Calculated properties

1. mono-H-terminated Si(110), one H per top-layer Si, etch step (*Si)(*SiH)SiI2 + I(g) → (*SiH)SiI3 + *Si• (I• breaking the Si-Si back bond; once the site has reacted with 1 HI), in-plane supercell area: 1.25 nm2: r²SCAN+rVV10 bond distance of the new Si–I bond in the final state 2.46 Å